When ScRu₂P₂ (I4/mmm, #139) is calculated with r2SCAN+rVV10, the calculated band-gap energy is 0.00 eV.
When LiBSe₂ (I-42d, #122) is calculated with DFT-LDA, the average electron effective mass is 0.39 m_0.
We ran r²SCAN on Sr3Fe2CuO8 (Pmmm) and found that its a is 3.761 Å, its unit-cell parameter b is 3.875 Å, its c lattice constant is 11.55 Å, its density is 5.582 g/cm^3 and its average nearest-neighbour interatomic distance is 2.063 Å.
When SbFeO₃ (R3c, #161) is calculated with r²SCAN (remark: not the ground state), the net magnetic moment μ is 1.00 μB per atom.
We ran SCAN on BaAl₄ (I4/mmm, #139) (ε_biax = +1.5% in the (001) plane) and found that its atomic volume is 23.9 Å^3/atom.
When Cs2LiScCl6 (Fm-3m) is calculated with TPSS (remark: doubtful), the mh* (harmonic average over directions) is 1.606 m_0.
We ran GGA-PBEsol on alpha-boron and found that its mh* (harmonic average over directions) is 0.275 m_0. Measurements on B (β-rhombohedral, R-3m) find a hole mass of 1.8 m_e.
We ran SCAN on CdSn2Se3 (I4/mmm) and found that its atomic volume is 26.0 Å^3/atom.
When ScTiCu₄In₂ (P4/mmm, #123) (ordered, space group P4/mmm, 67% unlike pairs) is calculated with optPBE-vdW (remark: doubtful: it includes the strain energy of another functional's geometry), the total energy minus that of the P4/mmm configuration in which 100% of pairs are unlike is 144.7 meV per atom.
When CuNiO₂ (C2/m, #12) (↑↑ spin arrangement) is calculated with BEEF-vdW, the atomic volume is 10.0 Å^3/atom.
When Ca₃SbBrCl₂ (P4/mmm, #123) is calculated with BEEF-vdW, the mh* (harmonic average over directions) is 0.395 m_0, the polycrystalline shear modulus in the Voigt-Reuss-Hill approximation is 20.42 GPa, the Hill-averaged Young's modulus is 50.20 GPa, the C11 is 69.97 GPa and the C12 is 10.05 GPa.
We ran TASK on Hf₂SnS₅Se (P3m1, #156) (under biaxial strain of +3% in the (0001) plane, other dimensions fixed) and found that its mh* (harmonic average over directions) is 0.407 m_0.